Computed values

r2SCAN+rVV10 gives monoclinic CdLi2Te2 (space group #11) (P = 1 GPa) a hole mass (harmonic mean over directions) of 0.435 m_e.
r2SCAN+rVV10 gives trigonal Hf2S4Se6Sn3 (space group #156) (biaxially strained by +1.5% in the (0001) plane) a hole mass (harmonic mean over directions) of 0.309 m_e.
GGA-PBEsol predicts that monoclinic Cd8Mg2S6Se3Te (space group #6) (P = 6 GPa) has a hole mass (harmonic mean over directions) of 0.430 m_e.
r²SCAN gives trigonal BGaIn4N6 (space group #143) a hole mass (harmonic mean over directions) of 0.253 m_e.
LAK gives orthorhombic calcium hydride fluoride (space group #59) a hole mass (harmonic mean over directions) of 0.861 m_e and a median energy of the optical transitions of 9.796 eV.
LDA predicts that C54H58Ge2 (space group P-1) has a hole mass (harmonic mean over directions) of 1.549 m_e.
TM predicts that triclinic C52H46O4 (space group #2) has a hole mass (harmonic mean over directions) of 2.662 m_e.
r²SCAN predicts that a sheet of SnO2 has a hole mass (harmonic mean over directions) of 3.443 m_e and a mean in-plane Young's modulus of the sheet of 134.8 N/m.